Computed values

| crystal | symmetry | functional | calculated fundamental gap from G0W0 without electron–hole interaction [eV] |
|---|---|---|---|
| CsIBr2 | Pnma | G0W0@r2SCAN, before the exciton | 4.29 |
| Li4Si3(BF4)4F12 | R3 | G0W0@r2SCAN, before the exciton | 13.49 |
| Rb2LiNbO4 | Cmc2_1 | G0W0@r2SCAN, before the exciton | 6.53 |
| LaAuO3 | Pnma | G0W0@r2SCAN, before the exciton | 2.69 |